Within r2SCAN meta-GGA, Mn substituting for vanadium (Mn$_\text{V}$) in intermetallic VPt$_4$ (space group C2/m) (site fraction 1/6) (remark: doubtful) is found to have a DOS near E$_F$ (about ±0.4 eV) of 1.055 states/eV per atom, a spin polarization near E$_F$ of 11.71 %, a total spin magnetic moment of the cell of 2.522 μB and a largest atomic spin magnetic moment of 4.025 μB.
Within OFR2, Ir substituting for Pt (IrPt) in hafnium platinum germanide HfPtGe (space group P31m) (site fraction 1/9) (remark: doubtful: the cells may differ in a second way, such as a distortion that only some of them made, so their differences needn't come from the stated change) is found to have a DOS near E$_F$ (about ±0.4 eV) of 0.364 states/eV per atom.
Au substituting for Cu (AuCu) (4-fold site) in strontium silver copper arsenide Sr$_2$AgCu$_3$As$_4$ (space group C222) (site fraction 1/9) was studied in DFT-LDA, where its DOS near E$_F$ (about ±0.4 eV) equals 0.348 states/eV per atom.
A neutral V vacancy in VMo (space group Fd-3m) (32-atom cell) was studied in r2SCAN meta-GGA, where its DOS near E$_F$ (about ±0.4 eV) equals 0.896 states/eV per atom.
Within HISS, As substituting for Sb (next to 2 Ga and 2 In) in InGa4P2Sb3 (space group Cm) (1 in 9) (remark: doubtful: the average over energy may be far from the value at the Fermi level itself, and can even change the other way) is found to have a DOS near E$_F$ (about ±0.4 eV) of 0.002 states/eV per atom.
intermetallic Mg$_2$HfPd$_9$ (space group P4/mmm) was studied in HSE06 hybrid DFT, where its DOS near E$_F$ (about ±0.4 eV) equals 0.552 states/eV per atom.
Si substituting for Al (SiAl) (site 2 of 2) in intermetallic Ag$_3$CuAl$_2$ (space group P3m1) (site fraction 1/8) was studied in HSE06 hybrid DFT, where its DOS near E$_F$ (about ±0.4 eV) equals 0.272 states/eV per atom.
orthorhombic MnAl$_6$ was studied in HISS, where its DOS near E$_F$ (about ±0.4 eV) equals 0.205 states/eV per atom.
NbVIr2 (space group P4/mmm) was studied in BEEF-vdW, where its DOS near E$_F$ (about ±0.4 eV) equals 1.011 states/eV per atom.
Within r2SCAN meta-GGA, Ba3Mg3Cu2Au (space group P-6) is found to have a DOS near E$_F$ (about ±0.4 eV) of 0.669 states/eV per atom and an energy of mixing ΔE$_{mix}$ (reference states: BaMgAu and BaMgCu, both in space group P$\bar{6}$2m) of -0.623 meV/atom.
Within DFT (PBEsol), La substituting for W in delta-WN (space group P-6m2) (1 in 18) is found to have a DOS near E$_F$ (about ±0.4 eV) of 0.405 states/eV per atom.
Neutral Sc on the Au site (ScAu) in intermetallic ScNi$_2$Au (space group P4/mmm) (32-atom supercell) was studied in DFT-LDA, where its DOS near E$_F$ (about ±0.4 eV) equals 0.359 states/eV per atom.
Within vdW-DF2, Cl substituting for O (ClO) in zirconium oxide Zr$_3$O (space group P6$_3$22) (site fraction 1/6) is found to have a DOS near E$_F$ (about ±0.4 eV) of 0.771 states/eV per atom.
UIr3B2 (space group P6/mmm) was studied in DFT-LDA, where its DOS near E$_F$ (about ±0.4 eV) equals 1.190 states/eV per atom, its spin polarization near E$_F$ equals 59.39 % and its largest atomic spin magnetic moment equals 1.792 μB.
Within HSE06 hybrid DFT, Sn substituting for Zn (SnZn) (8-fold site) in intermetallic BaMg$_6$Zn$_4$ (space group P$\bar{6}$m2) (site fraction 1/12) is found to have a DOS near E$_F$ (about ±0.4 eV) of 0.331 states/eV per atom.
Within HSE06 hybrid DFT, the neutral Ta vacancy (VTa) (14-fold site) in intermetallic Ta$_3$Ru$_4$Cu (space group Pmmm) (32-atom supercell) is found to have a DOS near E$_F$ (about ±0.4 eV) of 0.359 states/eV per atom.
Pb substituting for In (PbIn) (site 2 of 3) in intermetallic Ba$_2$Pd$_3$AgIn$_4$ (space group C222) (site fraction 1/12) was studied in BEEF-vdW, where its DOS near E$_F$ (about ±0.4 eV) equals 0.593 states/eV per atom.
Bi substituting for Si (BiSi) (site 4 of 4) in cobalt palladium silicide CoPd$_3$Si$_4$ (space group Pm) (site fraction 1/16) was studied in r2SCAN+rVV10+SOC, where its DOS near E$_F$ (about ±0.4 eV) equals 0.278 states/eV per atom.
Within r2SCAN+SOC, W substituting for Nb (WNb) (site 5 of 7) in HfNb$_7$C$_6$Si$_2$ (space group P3m1) (dopant: W, 3.57%) (remark: doubtful: a reported test of magnetic order or of stability may not show what is said of it) is found to have a DOS near E$_F$ (about ±0.4 eV) of 0.372 states/eV per atom.
Within HSE06 hybrid DFT, Ge substituting for Ga (next to 3 Pd, 2 Pt and 6 Ti) in Ti2PtPdGa2 (space group P-6m2) (1 in 12) is found to have a DOS near E$_F$ (about ±0.4 eV) of 0.464 states/eV per atom.
La7Ir3 (space group P63mc) was studied in HSE06 hybrid DFT, where its DOS near E$_F$ (about ±0.4 eV) equals 0.875 states/eV per atom.
intermetallic Ti$_2$Cu$_3$Al$_3$ (space group Pmmm) was studied in r2SCAN+D3(BJ)-ATM, where its DOS near E$_F$ (about ±0.4 eV) equals 0.679 states/eV per atom.
Within HSE06 hybrid DFT, Bi substituting for Zr (BiZr) in iron zirconium fluoride FeZrF$_6$ (space group Fm$\bar{3}$m) (site fraction 1/4) is found to have a DOS near E$_F$ (about ±0.4 eV) of 0.155 states/eV per atom, a spin polarization near E$_F$ of -100 %, a total spin magnetic moment of the cell of 17 μB and a largest atomic spin magnetic moment of 3.878 μB.
Within HSE06 hybrid DFT, Hf substituting for Nb (HfNb) in ordered Ta$_{0.75}$Nb$_{0.25}$Mo (space group P4/mmm) (site fraction 1/4) is found to have a DOS near E$_F$ (about ±0.4 eV) of 0.674 states/eV per atom.
intermetallic Nb$_4$RhPt$_3$ (space group P4/mmm) was studied in HSE06 hybrid DFT, where its DOS near E$_F$ (about ±0.4 eV) equals 0.515 states/eV per atom.
Ga substituting for Al (GaAl) in C11b Cr$_2$Al (site fraction 1/9) was studied in DFT-LDA (remark: doubtful: the average over energy may be far from the value at the Fermi level itself, and can even change the other way), where its DOS near E$_F$ (about ±0.4 eV) equals 0.790 states/eV per atom.
As substituting for Ge (next to 4 Sn) in Sn5Ge7 (space group P3) (1 in 21) was studied in DFT-LDA, where its DOS near E$_F$ (about ±0.4 eV) equals 0.204 states/eV per atom.
The neutral Hf vacancy (VHf) (site 1 of 4) in ordered Hf$_{0.8}$Zr$_{0.2}$S$_{1.8}$Te$_{0.2}$ (space group P3m1) (45-atom supercell) was studied in rMS-RPBEl, where its DOS near E$_F$ (about ±0.4 eV) equals 0.059 states/eV per atom.
The neutral Al vacancy (VAl) (next to 10 Al and 1 Ru) in intermetallic RuNiAl$_{12}$ (space group Amm2) (42-atom supercell) was studied in v2-sregTM, where its DOS near E$_F$ (about ±0.4 eV) equals 0.374 states/eV per atom.
Within DFT (PBEsol), neutral Ca on the Pt site (CaPt) in calcium platinum phosphide CaPt$_4$P$_2$ (space group P4$_2$/mnm) (28-atom supercell) is found to have a DOS near E$_F$ (about ±0.4 eV) of 0.431 states/eV per atom.
A neutral Sc-on-Ir antisite in ScTiIrNi (space group F-43m) (32-atom cell) was studied in r2SCAN meta-GGA, where its DOS near E$_F$ (about ±0.4 eV) equals 0.904 states/eV per atom.
Within N12-SX, Hf8Al4CN3 (space group P-3m1) is found to have a DOS near E$_F$ (about ±0.4 eV) of 0.275 states/eV per atom.